DFT results

crystal, space group, system, theory, remark, isotropic ⁴³Ca hyperfine coupling a [MHz], anisotropic ⁴³Ca hyperfine constant b (A∥ = a + 2b) [MHz]
aluminum nitride, -, "calcium-for-aluminum substitution paired with the hydrogen interstitial (Ca(Al)–Hᵢ), charge +1, spin 1/2, about C1 symmetry, nucleus: Ca with 5 N at 2.17 to 2.86 Å, part of the defect, 2.24 Å from the atom with the most spin", PBEsol on HSE06 geometries, the isotropic part lacks core polarization, 3.03, -6.64
monoclinic ZrO2, P21/c, "Ca on Zr's site next to Cl on O's site, charge -2, spin 1/2, on the O site with 3 Zr at a mean 2.09 Å, about C1 symmetry, nucleus: Ca with 6 O at 2.21 to 2.45 Å and 1 Cl at 2.66 Å, part of the defect, 3.63 Å from the atom with the most spin", DD-PBE0 on HSE06 geometries, the isotropic part lacks core polarization, 0.16, 0.05
wurtzite GaN, P63mc, "Ca on Ga's site, charge +1, spin 1, about Cs symmetry, nucleus: Ca with 4 N at 2.19 to 2.26 Å, part of the defect, 2.26 Å from the atom with the most spin", DD-PBE0 on HSE06 geometries, the isotropic part lacks core polarization, -8.07, 2.93
α-Al2O3, R-3c, "Ca on Al's site next to F on O's site, charge -1, spin 1/2, about C1 symmetry, nucleus: Ca with 5 O at 2.08 to 2.36 Å and 1 F at 2.09 Å, part of the defect, 3.23 Å from the atom with the most spin", DD-PBE0 on HSE06 geometries, this charge is never the stable one; the isotropic part lacks core polarization, -46.3, -3.86
beta-gallium oxide, C2/m, "calcium-for-gallium substitution (CaGa), charge +1, spin 1, on the Ga site with 6 O at a mean 2.00 Å, about C1 symmetry, nucleus: Ca with 6 O at 2.16 to 2.31 Å, part of the defect, 2.31 Å from the atom with the most spin", HSE06, the isotropic part lacks core polarization, 1.63, -0.33